DFT results

## MgRuB2 (Pnma)
DFT-r2SCAN results
formation energy: -0.23 eV/atom

## bcc Sb
r2SCAN+rVV10 results
formation energy: 0.32 eV/atom
experiment: Sb (amorphous, IV, explosive): formation enthalpy = 2.54 kcal/mol (298 K, relative to crystalline Sb III)

## TlInI2 (R-3m)
r2SCAN+rVV10 results
formation energy: -0.58 eV/atom

## TlSb (Fm-3m)
DFT-PBE results
formation energy: 0.20 eV/atom